DFT results

Task: estimate the r2SCAN result for tetragonal Ti$_{2}$FeCo$_{2}$IrAl$_{2}$ (space group #115).
Answer: logarithmic volume derivative of the magnetic moment 3.88 and inverse volume compressibility 183 GPa

Task: estimate the HSE06 result for tetragonal LaNiPdSnAs (space group #129).
Answer: theoretical energy band gap 0.00 eV